Calculated properties

At the r2SCAN+rVV10 level, Ba2CeCu2Se5 (No. 12) shows an electron effective mass along [010] of 7.9 m0. At the r2SCAN+U level, BaLaCoO4 (P212121) shows a net magnetic moment μ of 0.00 μB/atom. At the r2SCAN+rVV10 level, Rb2La2USe6 (C2/m) shows a number of electrons in occupied 5f states per U atom of 2.9, a mean energy of the filled uranium 5f states measured from the valence band edge of -0.57 eV, a number of electrons in occupied 4p states per Se atom of 4.7 and a mean energy of the filled selenium 4p states measured from the valence band edge of -2.05 eV. At the r²SCAN level, Ba3DyPu2O9 (No. 164) shows an enthalpy of formation of -3.33 eV per atom. At the r²SCAN level, Sr5Rh14B10 (No. 69) shows a Bader volume averaged over Sr sites of 16.0 Å³, a Bader volume averaged over Rh sites of 16.8 Å³ and a Bader volume averaged over B sites of 8.4 Å³. At the r²SCAN level, La6Ga5Al (Immm) shows a ρ × λ (worst axis) of 28.2 ×10⁻¹⁶ Ω m². According to r2SCAN+U, Rb2MnSbF6 (No. 139) has an electron effective mass m* of 10.00 m0. At the r²SCAN level, Y12Co6In (Im-3) shows a number of electrons in occupied 5p states per In atom of 2.8 and a DOS-weighted average of E − EF over occupied In 5p states of -1.36 eV. According to r²SCAN, marcasite iron disulfide has a bulk/shear modulus ratio of 1.14, a longitudinal wave speed cL of 8.27 km s⁻¹, a transverse speed of sound of 5.26 km s⁻¹, an average elastic wave velocity vm of 5.78 km s⁻¹, a Debye temperature θD of 723 K and a minimal lattice thermal conductivity (k_min) of 1.8 W m⁻¹ K⁻¹. Measurements on FeS2 (Pa-3) find a Debye temperature of 645 K (from Debye-type fit to thermal expansion). Measurements on FeS2 (pyrite, Pa-3) find a longitudinal speed of sound of 8.1 km/s and a transverse speed of sound of 5.18 km/s. At the r²SCAN level, Zr2TiNbO (No. 123) shows a Vzz at the Zr nucleus of 3.25 ×10²¹ V/m², a (Vxx − Vyy)/Vzz at the Zr site of 0.66, a modulus of the zirconium nuclear quadrupole coupling e²Qq/h of 13.8 MHz, a highest zero-field quadrupole resonance frequency of the Zr nuclei of 3.88 MHz, a Vzz at the Ti nucleus of -3.32 ×10²¹ V/m² and a (Vxx − Vyy)/Vzz at the Ti site of 0.00. According to r²SCAN, YbMgPd (No. 62) has a Mg–Pd nearest-neighbor distance of 2.74 Å and an Yb–Pd nearest-neighbor distance of 3.02 Å. According to r²SCAN, ThRuAsN (No. 129) has an enthalpy of formation of -1.34 eV per atom. At the r²SCAN level, BaTi2As2 (No. 139) shows a modulus of the titanium nuclear quadrupole coupling e²Qq/h of 26.8 MHz, a highest zero-field quadrupole resonance frequency of the Ti nuclei of 5.74 MHz, a Vzz at the As nucleus of 3.61 ×10²¹ V/m², a (Vxx − Vyy)/Vzz at the As site of 0.05, a modulus of the arsenic nuclear quadrupole coupling e²Qq/h of 27.2 MHz and a highest zero-field quadrupole resonance frequency of the As nuclei of 13.6 MHz. According to r²SCAN, MgNi (No. 194) has a wavelength of the dip in R(λ) of 460 nm and a reflectivity at the dip of 42 %. At the r²SCAN level, AcO(OH) (P21) shows a hole band mass in a direction inclined at 6° to [100] of 1.6 m0, a mh* along b of 2.8 m0 and a hole effective mass at 6 degrees from the direction perpendicular to the ab plane of 4.9 m0. At the r²SCAN level, Ag5ZnGa6 (No. 12) shows an abs. cross section per particle volume (small sphere in water, 400–700 nm) of 7.0 μm²/μm³ and an abs. cross section per particle volume (small sphere in water, 700–1350 nm) of 2.2 μm²/μm³.